Simulation summary

Crystal & Symmetry & Case & Theory & Remark & Result & measured \\
\hline
HfSeTe & C2/m, No. 12 & - & r²SCAN+D3(BJ) & - & mean layer spacing 6.563 Å & - \\
Sr4MnSnO8 & P4/mmm & - & v2-sregTM & not the ground state & electronic density of states near the Fermi level (within about 0.4 eV) 0.307 states/eV per atom; electron spin polarization in an energy window around EF 30.04 %; maximum local spin moment 2.650 μB & - \\
Fr₂PdSe₂ & Immm, No. 71 & Cl at the Se position, 1 out of 14 & r²SCAN+D3(BJ)-ATM & - & net spin magnetic moment per cell 1 μB; maximum local spin moment 0.451 μB & - \\
NbSi₆Ta₃V₆ & Amm2, No. 38 & Sn at the Ta position (next to 5 Si, 2 Ta and 8 V), 1 out of 6 & HSE12s & - & electronic density of states near the Fermi level (within about 0.4 eV) 0.434 states/eV per atom & - \\
BeMgO₄Zn₂ & I4̄2m, No. 121 & - & PBEsol+SOC & - & calculated maximum gap around the Fermi energy 2.128 eV; calculated energy of the lowest unoccupied state relative to the highest occupied state 2.128 eV & - \\
CdZr & P4/nmm, No. 129 & (110) slab, 6.5 Å thin film & HSE06 & - & calculated E_gap 0.00 eV & - \\
AgCuScY & P4mm, No. 99 & (110) slab, 11.9 Å thin film & HSEsol & - & calculated E_gap 0.00 eV & - \\
Cd₂Hg₂Se₅Zn & Cm, No. 8 & - & PBEsol+D3 & - & calculated E_gap 0.00 eV & - \\
ordered CdSe₀.₃₇₅Te₀.₆₂₅ & Cm, No. 8 & neutral vacancy on the Cd sublattice (site 4 of 5), 32-atom supercell & HSE06 & doubtful: a hybrid seldom loses a moment, so this one has probably kept a false state from its start & calculated maximum gap around the Fermi energy 1.333 eV; calculated energy of the lowest unoccupied state relative to the highest occupied state 0.000 eV; net spin magnetic moment per cell 0.000 μB; maximum local spin moment 0.000 μB & - \\
CoFe₄Si & P4/mmm, No. 123 & (110) slab, 7.9 Å thin film & PBEsol & - & electronic density of states near the Fermi level (within about 0.2 eV) 0.774 states/eV per atom; electron spin polarization in an energy window around EF -26.76 %; maximum local spin moment 2.798 μB & - \\
Al₄Cu₂Fe & R3̄m, No. 166 & (101̄1) slab, 10.5 Å thin film & PBEsol+DMFT & - & max. long-lived d moment (PM state) 0.422 μB; largest instantaneous d-electron local moment 1.721 μB; m*/m_band 1.332 & - \\
H₆KRhSr & F4̄3m, No. 216 & (110) slab, 5.4 Å thin film & PBEsol & - & IP 4.81 eV & - \\
Ta4Pt4Al3In & P-43m & - & HSE06 & - & ΔEf -0.77 eV per atom & - \\
Ca₂HfP₃Pt₇ & F222, No. 22 & Pd at the Pt position (site 2 of 4), 1 out of 14 & TM & - & electronic density of states near the Fermi level (within about 0.4 eV) 0.336 states/eV per atom & - \\
Br₂GeIRb & P2₁/m, No. 11 & Te at the I position, 1 out of 6 & PBEsol & doubtful: the cells may differ in a second way, such as a distortion that only some of them made, so their differences needn't come from the stated change & substitutional energy 1.60 eV & - \\
wurtzite boron phosphide & P6₃mc, No. 186 & Zn at the B position, 1 out of 36 & r²SCAN+D3(BJ) & - & calculated maximum gap around the Fermi energy 0.891 eV; calculated energy of the lowest unoccupied state relative to the highest occupied state 0.000 eV & undoped BP (zinc blende, F-43m): band gap 2.0 eV \\